Computed values

crystal  system  functional  remark  ΔETS vs. DB⁰ + H2O(g) [eV]
near-interface As dangling bond with two As-Ga back bonds in Al2O3/As-terminated GaAs(001)  0.7 Å into the GaAs from interface 1, the upper As-terminated (001) face of GaAs against Al2O3, total charge 0, reaction: among the atoms of As• + H2O, a step that breaks O-H and forms As-H and Al-O  RPBE  one path at one site in one model; a more direct path may be much lower; not checked against measurements  0.54
a Si dangling bond (backed by two Si and one O) near the interface of SiO2 on Si(001)  1.2 Å into the Si from interface 1, total charge 0, reaction: Si• + H2O → Si-OH + H  r2SCAN+rVV10  one path at one site in one model; the released atom ends up bonded, not free; an end point may not be fully relaxed; more than one step, with one saddle converged; not checked against measurements  0.04